Computed values

At the rVV10 level, TaN2F4 (space group P-1) shows a minimum optical phonon frequency ω_min at the Γ point (imaginary modes negative) of 26.59 cm^-1.

According to HSE06, LuGeS (space group P4/nmm) has a minimum optical phonon frequency ω_min at the Γ point (imaginary modes negative) of -59.72 cm^-1.

At the r2SCAN level, Al3N2P (space group Imm2) shows a minimum optical phonon frequency ω_min at the Γ point (imaginary modes negative) of 199.1 cm^-1.

According to r2SCAN, Al2B2AsBi3 (space group C2) has a minimum optical phonon frequency ω_min at the Γ point (imaginary modes negative) of 63.54 cm^-1.